DFT results

When ordered PbSi<sub>0.5</sub>Ge<sub>2.5</sub> (space group Cm) is calculated with HSE06, the electronic density of states near the Fermi level (within about 0.4 eV) is 0.081 states/eV per atom and the mixing energy relative to PbSi<sub>3</sub> and PbGe<sub>3</sub> in the C2/m structure is 7.350 meV/atom. When CsCl-type ruthenium aluminide is calculated with LDA, the electronic density of states near the Fermi level (within about 0.4 eV) is 0.742 states/eV per atom.